Simulation summary

## ZnTe, tin at the zinc position, μ_tot(q = +2) = 0 μB, μ_tot(q = +1) = 1 μB
HSE06 results
remark: such values missed their lab check
relaxation energy in charge state +2, from the equilibrium geometry of charge state +1: 0.31 eV
Huang–Rhys factor in charge state +2, starting from the geometry of charge state +1: 19
effective vibrational energy ħΩ of the charge +2 state along the +2/+1 configuration coordinate: 15 meV
relaxation energy in charge state +1, from the equilibrium geometry of charge state +2: 0.34 eV
Huang–Rhys factor in charge state +1, starting from the geometry of charge state +2: 22
effective vibrational energy ħΩ of the charge +1 state along the +2/+1 configuration coordinate: 15 meV

## monoclinic HfO2 in P21/c, W on Hf's site next to interstitial O, charge +1, spin 1/2, about C1 symmetry, nucleus: O with 3 Hf at 2.03 to 2.17 Å, 2.58 Å from the atom with the most spin
HSE06 results
remark: this charge is never the stable one; the sign means little, as η is near 1
¹⁷O CQ: 0.95 MHz
asymmetry parameter η: 0.95

## bond scission of adsorbed CH3CCH that gives CH2CCH* and H* on rhodium (100)
optB88-vdW//rev-vdW-DF2 results
remark: the same calculation in rev-vdW-DF2 missed its lab check
activation barrier relative to the adsorbed reactant: 0.63 eV
apparent activation energy relative to the gas-phase reactant: -2.54 eV

## system of one C atom and a single unsupported 1H-MoS2 sheet without defects
HSE06-D3(BJ) on r2SCAN+rVV10 geometries results
remark: r2SCAN+rVV10 missed the one such barrier measured; bonds of the sheet break open; partly strain, at r2SCAN+rVV10's lattice constant
energy of the penetration transition state with respect to the isolated atom: -1.72 eV

## amorphous multicomponent oxide with In, Ga and Zn cations in a mole ratio of 1:1:2, O atom (bonded to 1 Ga and 2 Zn at 1.80 to 1.92 Å), melt-quench model no. 8, without defects
r2SCAN with semicore states results
remark: such values missed their lab check; a learned potential made the glass
¹⁷O NMR quadrupolar coupling parameter C_Q: 4.78 MHz

## rearranged form of amorphous SiO2 with free OH, then modified (added HF: 5.5 per nm²), recoil ejection of HF from the surface, kick along the outward normal to the group HF as a whole, which has no covalent bonds to the surface and whose F lies 2.78 Å below the highest atom, 1.45 nm² cell at 0 K, one trajectory after a recoil of 1.144 eV
r2SCAN molecular dynamics results
remark: may be off, as the trajectory didn't conserve energy well; a learned potential made the glass
kinetic energy of HF along the surface normal at t = 16.3 fs: 1.03 eV
kinetic energy of HF along the surface normal at t = 32.8 fs: 0.93 eV
kinetic energy of HF along the surface normal at t = 49.3 fs: 0.81 eV
kinetic energy of HF along the surface normal at t = 68.8 fs: 0.69 eV
kinetic energy of HF along the surface normal at t = 88.3 fs: 0.59 eV
kinetic energy of HF along the surface normal at t = 109.3 fs: 0.48 eV

## amorphous multicomponent oxide with In, Ga and Zn cations in a mole ratio of 2:3:1, O atom (neighbours Ga at 1.86 Å (which has 4 O), In at 2.12 Å (6 O), In at 2.30 Å (6 O), Zn at 2.39 Å (5 O)), defect-free quenched configuration #4, spectral broadening 1 eV, measured ZnO peak used as the energy calibration standard
r2SCAN with half a core hole results
remark: not checked against measurements; a learned potential made the glass
O K-edge absorption cross section at the 1st of 3 peaks: 0.91 Mb
oxygen K-edge photoabsorption cross section at peak 2 of 3: 1.13 Mb
O K-edge XAS peak height (absolute cross section, 3rd of 3 peaks): 0.78 Mb

## hafnon (HfSiO4), cobalt at the hafnium position, ground-state structure at each charge state q
HSE06 results
remark: the supercell may bias an open shell's anisotropy; not checked against measurements
linear strain dependence of the formation energy under in-plane biaxial tension on (001), defect charge -1, Fermi level pinned at the valence band edge: 143 meV/%
rate of change of the formation energy with uniaxial-stress tensile strain along [100], q = -1, Fermi energy at the valence band edge, lowest value over orientations: 48 meV/%
upper limit over orientations of the formation energy vs. tensile strain slope, uniaxial stress along [100], charge -1, Fermi energy at the valence band edge: 87 meV/%

## Mo2C in Pbcn, orthorhombic, Ti(i) diffusion, cell edges ordered a < c < b
RPBE on r2SCAN geometries results
remark: not checked against measurements
migration barrier Em (∥ [001]): 0.92 eV
migration energy for three-dimensional diffusion: 1.08 eV
dissolution energy of Ti at the rate-limiting saddle point (reference: bulk titanium): 5.16 eV

## TiN in Fm-3m, (335) surface, unreconstructed, vicinal to Ti-ended (111), lowest-energy edge termination in PBEsol at midway chemical potentials, whose least coordinated atom is N with 3 neighbours, with 1.3 more N atoms per period than the crystal and its terraces would have
RPBE on rescaled PBEsol geometries results
remark: not checked against measurements
work function φ: 4.11 eV
lab value: TiN (Fm-3m): work function 4.7 eV

## H/4H-SiC(000-1) at a coverage of one H on every surface C site, etch step (*Si)CH3 + *Si-H → *Si-*Si + CH4(g) (CH4 leaving, with a neighbour's H; once the site has reacted with 2 H2), 0.98 nm² supercell
r2SCAN+rVV10 results
remark: on the hexagonally stacked one of this polytype's two terraces
C-H distance at the transition state (a bond that the reaction forms): 1.48 Å
scissile Si–H bond length in the transition structure: 1.80 Å
scissile C–Si bond length in the transition structure: 2.48 Å
lower bound on the imaginary frequency of the transition state: 1311 cm^-1

## InP, potassium at the indium position, q = -2, K relaxed off-site, no electron–phonon scattering, defect density 1e20 cm⁻³
PBEsol (partly with r2SCAN force constants) + T-matrix and Boltzmann transport results
remark: the same calculation in r2SCAN missed its lab check on dopants that give free carriers; the defect's scattering is probably a little low
κph at T = 200 K: 17.5 W/m-K
κph at T = 400 K: 10.5 W/m-K
κph at T = 600 K: 7.59 W/m-K

## isolated neutral Lu–Lu atom pair, lowest state found, E_int/Vnn, with Vnn the nuclear repulsion energy
scalar-relativistic r2SCAN results
remark: not checked against measurements
V(r)/[Z₁Z₂e²/(4πε₀r)] at a separation of 2.6 Å: -3.77e-05

## isolated slab with 6 metal-atom layers built from bulk P21/c ZrO2 in the (001) orientation, p(2×1), clean surfaces, 1 substitutional Ba at Zr sites with 1 O vacancy per 54 Å² cell, dopants in the surface cation layer
r2SCAN on r2SCAN+rVV10 geometries results
remark: the same calculation in r2SCAN+rVV10 missed its lab check; the doped film is only metastable with the dopants in the middle
E_seg(Ba) from mid-film, negative when favorable: -2.908 eV per Ba

## amorphous multicomponent oxide with In, Ga and Zn cations in a mole ratio of 4:1:1, O atom (bonded to 3 In at 2.03 to 2.14 Å), melt-quench model no. 5, without defects
r2SCAN with semicore states results
remark: such values missed their lab check; a learned potential made the glass
¹⁷O NMR quadrupolar coupling parameter C_Q: 5.07 MHz

## cluster of 2 Re atoms on Cu(111), most stable structure located, not reacted with the substrate
r2SCAN+rVV10 results
remark: this method missed its lab check
Eb = [n E_adatom/slab − E_cluster/slab − (n − 1) E_slab]/n: 1.21 eV
binding energy of one atom to the rest of the adsorbed cluster, relative to an isolated adatom (positive if bound): 2.42 eV
E_f/atom, referenced to the bulk metal: 3.62 eV
average binding energy per atom of the supported cluster, free-atom reference (positive = bound): 4.34 eV

## (0001)-oriented wurtzite Al0.67Sc0.33N between shorted (111)-oriented platinum electrodes, 8 cation planes thick, ordered alloy with zigzag chains of the rarer cation, fcc Pt strained to fit the film, abrupt single-domain model, with Hf in place of all the outermost cations at its top interface, polarized away from the top interface, planes counted from the interface that the polarization points away from
r2SCAN+rVV10 results
remark: not checked against measurements
polar cation–anion offset (out of plane, cation plane no. 1): 0.02 Å
polar cation–anion offset (out of plane, cation plane no. 2): 0.46 Å
polar cation–anion offset (out of plane, cation plane no. 3): 0.48 Å
polar cation–anion offset (out of plane, cation plane no. 4): 0.48 Å
polar cation–anion offset (out of plane, cation plane no. 5): 0.48 Å
polar cation–anion offset (out of plane, cation plane no. 6): 0.48 Å

## hydrogen-terminated silicon (110) with one Si-H bond per top-layer atom, etch step (*Si)(*SiH)2SiH + Br(g) → (*Si)(*SiH)2Si• + HBr(g) (Br• taking H), 1.25 nm² supercell
r2SCAN+rVV10 results
remark: without the halogen atom's spin-orbit coupling
ZPE(separated products) − ZPE(separated reactants): -0.05 eV

## Ge(001) surface with a 2×1 surface unit cell and H termination, reaction GeH3SiH3(g) + H* → GeH3* + SiH4(g) (exchange with a surface group; the two bonds swap partners) at a surface Sn atom next to Ge, surface cell area 2.56 nm²
ωB97M-V//r2SCAN+rVV10 results
remark: not checked against measurements
adsorption energy before reaction (negative if bound): -0.47 eV
energy of reaction from isolated reactants to isolated products, at the best site identified: -0.54 eV

## β-Si3N4, carbon–boron complex (C(Si)–B(Si)), N↑ − N↓ equivalent to 1 μB at q = 0 and 0 μB at q = -1, higher-lying local minimum at q = 0
DD-r2SCAN results
remark: the pair isn't bound at some charges; such barriers missed their lab check, and real ones can be far lower
Marcus barrier for hole capture in charge state -1: 0.06 eV

## Au in Fm-3m, cubic, vacancy-assisted copper migration, on the Au sublattice, in a pair with one Au vacancy
optB86b-vdW on r2SCAN geometries results
remark: not checked against measurements
migration energy for three-dimensional diffusion: 0.57 eV
highest transition-state energy among the impurity hops, referenced to the ground-state impurity–vacancy complex: 0.57 eV
solute–vacancy binding energy (positive = attractive): 0.01 eV

## single iron adatom on a bare RuAl(110) surface
RPBE results
remark: the same calculation in r2SCAN+rVV10 missed its lab check on metal adatoms
adsorption energy relative to the free atom (negative = bound): -3.569 eV

## HfZrO4 in Pc, Ag on Hf's site, polar orthorhombic phase, Hf and Zr in alternate (001) planes, charge -2, spin 1/2, about C1 symmetry, nucleus: Hf with 7 O at 2.05 to 2.26 Å, 3.7 Å from the atom with the most spin
DD-PBE0 on HSE06 geometries results
remark: hardly checked against measurements for such a metal; the isotropic part lacks core polarization
isotropic component of the ¹⁷⁷Hf hyperfine tensor: 2.47 MHz
¹⁷⁷Hf anisotropic hyperfine parameter b (A∥ = a + 2b): 0.82 MHz

## monoclinic Ga2O3, silicon at the oxygen position, three-coordinate oxygen site bonded to two tetrahedral gallium atoms, charge-neutral, silicon displaced from the site on relaxation, 1 × 10²⁰ defects per cm³
PBEsol (partly with r2SCAN force constants) + T-matrix and Boltzmann transport results
remark: the same calculation in r2SCAN missed its lab check
average defect scattering rate of 1.5 THz phonons from the force-constant difference alone: 4.0 ns⁻¹
average defect scattering rate of 2 THz phonons from the force-constant difference alone: 23 ns⁻¹
average defect scattering rate of 3 THz phonons from the force-constant difference alone: 130 ns⁻¹
average defect scattering rate of 4 THz phonons from the force-constant difference alone: 120 ns⁻¹
average defect scattering rate of 6 THz phonons from the force-constant difference alone: 130 ns⁻¹